Task: estimate the PBE result for Al₂AsSb [P4̄m2, tetragonal] (SL with (m, n) = (3, 3)).
Answer: formation energy per atom -0.3 eV atom⁻¹

Task: estimate the LDA result for a sheet of FeBr2 (two layers, parallel, Br over Br).
Answer: calculated electronic band gap 0.0 eV

Q: What does rSCAN give for Ge₄SSeTe₂ [Pm, monoclinic] (remark: doubtful: it includes the strain energy of another functional's geometry)?
A: The formation energy per atom is -0.1 eV atom⁻¹.

Q: What does PBE give for MgCdPbZnTe4 [Cm] (2 + 2 superlattice)?
A: The formation energy per atom is -0.5 eV atom⁻¹.

Task: estimate the BLYP result for Cu₃NRh [Pm3̄m, cubic].
Answer: calculated electronic band gap 0.0 eV

Task: estimate the r2SCAN result for RbS₂Se₂TlYb₂ [R3m, rhombohedral] (SL with (m, n) = (1, 1)).
Answer: DOS within ~0.4 eV of E_F 1.304 states/eV per atom

Task: estimate the HSE06 result for a sheet of SnS2 (two layers, parallel, S over a deeper S).
Answer: calculated electronic band gap 2.4 eV

Q: What does PET-OMAD-S (machine-learned potential) give for AsC₂PV₄ [P6̄m2, hexagonal] (SL with (m, n) = (1, 1))?
A: The B_0 is 210 GPa.

Q: What does GFN1-xTB (tight binding) give for NbWSe2S2 [P3m1] (2 + 2 superlattice)?
A: The mean atomic volume is 18 A^3/atom.

Task: estimate the PBEsol result for AgCMn₆NZn [P4/mmm, tetragonal] (SL with (m, n) = (2, 2)).
Answer: formation energy per atom -0.1 eV atom⁻¹

Q: What does LDA give for Ni₃SSe [R3, rhombohedral] (SL with (m, n) = (1, 1))?
A: The mean atomic volume is 13 A^3/atom.

Task: estimate the SevenNet-0 (machine-learned potential) result for Ta2NbVC2 [P3m1] (2 + 2 superlattice).
Answer: mean atomic volume 14 A^3/atom

Task: estimate the LDA result for Al₂AsIn₂P₂Sb [Pmm2, orthorhombic] (SL with (m, n) = (3, 3)).
Answer: formation energy per atom -0.3 eV atom⁻¹

Task: estimate the HSE03 result for a two-dimensional crystal of GeSSe (bilayer, parallel stacking, Se over Ge) (remark: doubtful: so small a gap may close between the k-points).
Answer: calculated electronic band gap 0.1 eV

Q: What does MACE-MPA-0 (machine-learned potential) give for C15 HfFe2 [Fd-3m]?
A: The mean atomic volume is 14 A^3/atom.

Q: What does r2SCAN give for HgPbMg2Se4 [P3m1] (2 + 2 superlattice)?
A: The electron band mass is 0.17 m_e.